First-principles data

initially unpassivated ruthenium (0001) surface with chlorine adsorbed to an areal density of 4.0 atoms/nm², reaction Cl(g) → Cl(surface), 0.76 nm² cell / RPBE//r2SCAN+rVV10 (remark: r2SCAN+rVV10 missed its lab check) / avg. reaction energy, zero to current coverage -3.32 eV
H-free a-SiO_xC_y with 9 at.% C (cell composition Si₄₂C₁₀O₆₄), one H2 molecule, at one cell's bottleneck, in a ring of 9 Si and 9 O atoms, centred 2.41 Å from the nearest atom of the undisturbed glass, closest contact H to O 2.11 Å, at the transition state / r2SCAN+rVV10 (remark: the glass is a bond-switching model) / guest harm. vib. freq. (highest, glass fixed) 4440 cm-1 / 2nd highest harmonic frequency from the guest-only partial Hessian 560 cm-1 / ω_harm of the guest (3rd highest mode, fixed host) 330 cm-1 / 4th highest harmonic frequency from the guest-only partial Hessian 220 cm-1 / 5th highest harmonic frequency from the guest-only partial Hessian 180 cm-1
adsorbed tungsten cluster of 4 atoms on single-layer MoS₂, lowest flat-lying form / r2SCAN+rVV10 (remark: the flat form isn't level) / closest W···W contact within the cluster 2.30 Å / nearest-neighbor distance to a surface S atom 2.22 Å / Bader charge transfer from the cluster to the support (positive when the cluster loses electrons) 1.68 e / cluster-projected net spin moment, Hirshfeld scheme 0.2 Bohr magnetons / cluster–substrate binding energy excluding the relaxation of the detached cluster (positive = bound) 4.55 eV
β-Si₃N₄(0001) surface terminated with 6.0 NH₂ and 6.0 NH per nm², band of the antisymmetric C-H stretch of CH3 bonded to N (2 modes per cell) at the reacting site after the step N-H* + SiMe2(NMe2)2 → N-SiMe2(NMe2)* + HNMe2, 1.5 nm² cell / r2SCAN+rVV10 (remark: the product may have lower forms) / avg. bond length (stretching bonds) 1.092 Å / longitudinal Cartesian force constant between the bonded atoms 29.9 eV/Å²
one N atom replacing one O atom in amorphous In-Ga oxide (In:Ga atomic ratio 1:1), at an O site originally bonded to Ga at 1.83 Å, In at 2.11 Å, In at 2.16 Å, Fermi level at the conduction band minimum, against ½N2 and ½O2 / HSE06 (relaxed in HSE06) (remark: a learned potential made the glass; not checked against measurements, and a related check on crystals missed; one site in one model) / energy of formation for charge state +1 5.46 eV / energy of formation for charge state 0 4.58 eV / energy of formation for charge state -1 3.81 eV
a-SiO₂ with 4.1 surface OH sites per nm², etch step (*O)2SiF2 + HBr(g) → (*O)SiBrF2 + *OH (HBr breaking the Si-O back bond; once the site has reacted with 1 HF), at the Si that starts bonded to F at 1.57, F at 1.58, O at 1.60 and O at 1.61 Å, whose 1.61 Å bond breaks, 1.45 nm² cell / rev-vdW-DF2//r2SCAN+rVV10 (remark: r2SCAN+rVV10 missed its lab check on barriers; one patch of a glass that a learned potential made; one site of one small amorphous model; the surface is metastable, as it has a lower form) / energy barrier from the adsorbed reactants to the transition state 1.24 eV / energy of the transition state with respect to the infinitely separated reactants 0.84 eV / energy barrier for the reverse reaction 0.84 eV
the gas-phase ion-pair formation e⁻ + Si(NH2)(NMe2)2 → Si(NMe2)2⁺ + NH2⁻ + e⁻ / ωB97M-V//ωB97X-D3(BJ) (remark: not checked against measurements) / Eth (thermochemical, 0 K) 9.28 eV
α-GeSe in Pnma, Ti on Ge's site / HSE06 (remark: unreliable, as a larger cell changes the relaxation energy greatly; this method missed its lab check on levels) / reorganization energy for electron capture by the q = +1 defect 0.17 eV / average vibrational quantum for electron capture by a centre of charge +1 22 meV
NSi₂H₆⁻ formation from SnCl₃(NSi₂H₆) by gas-phase DEA with loss of neutral SnCl₃ / r2SCAN-D4//ωB97X-D3(BJ) (remark: not checked against measurements) / Eth (thermochemical, 0 K) 0.13 eV
c-silicon, manganese substitutional, charge 0, spin 3/2, about C3v symmetry, nucleus: Si with 4 Si at 2.36 to 2.37 Å, 5.94 Å from the atom with the most spin, mean of 6 alike / HSE06 (remark: may be spin-contaminated; the isotropic part lacks core polarization) / smallest-magnitude principal value of the ²⁹Si hyperfine tensor 1.94 MHz / ²⁹Si principal hyperfine coupling constant (intermediate in magnitude) 2.03 MHz / ²⁹Si HF tensor principal value Aii (largest in magnitude) 5.20 MHz
a bilayer of MoSSe (Se-Mo-S from the bottom) on MoSSe (S-Mo-Se from the bottom) sliding from AbA BcB to AbA CaC stacking, sites lettered from the bottom, anions in capitals / optB86b-vdW (remark: the same calculation in r2SCAN+rVV10 missed its lab check; sensitive to the choice of valence shells) / width of a shear stacking boundary according to the Frenkel-Kontorova model 4.05 nm
clean copper (111) surface, reaction Ru(dmbd)(CO)3 → Ru(dmbd)(CO)2* + CO* (Ru(dmbd)(CO)3 = tricarbonyl(2,3-dimethylbutadiene)ruthenium) at a full inhibitor layer of acetic acid (bound by AcOH → C2H3O2* + ½ H2; 6.7 per nm²), 1.48 nm² cell / r2SCAN+rVV10 (remark: not checked against measurements; a product has no bond to the surface, and might desorb; a surface atom is drawn up, over an unknown barrier) / reaction energy from the separated reactants to the adsorbed products 1.64 eV